DFT results

PBE+D3(BJ) run on epsilon-InSe in P-6m2 finished: minimum optical phonon frequency ω_min at the Γ point (imaginary modes negative) = 14.90 cm-1
DFT (PBEsol) run on CaO6PbZr2 in P4/mmm (remark: doubtful) finished: hole effective mass mh* harmonically averaged over directions = 1.807 m₀
DFT (PBEsol) run on Al3AsIn2P4 in R3m finished: hole effective mass mh* harmonically averaged over directions = 0.252 m₀
PET-OMAD-S (machine-learned potential) run on GaIn3N4 in Pm, +1% equibiaxial strain in (001) finished: V/N = 14.6 Å^3/atom